DFT results

DFT-r2SCAN predicts that SnScY (P4/nmm) has an average Bader volume of Y of 20.7 Å3, an average Bader volume of Sc of 15.5 Å3 and an average Bader volume of Sn of 43.4 Å3.